First-principles data

ωB97M-V//ωB97X-D3(BJ) gives gaseous Ni(OMe) (name: methoxonickel) (remark: a ground state's spin is unsure; an electronic state is unsure) a Ni 4s character of the excess-electron orbital in the relaxed anion of 67 %, an O 2p character of the excess-electron orbital in the relaxed anion of 8 %, a portion of the geometry-optimised anion's extra-electron orbital falling outside the shells occupied in the free atoms of 19 % and a root-mean-square (RMS) radius of the orbital occupied by the extra electron in the geometry-optimized anion of 2.1 Å.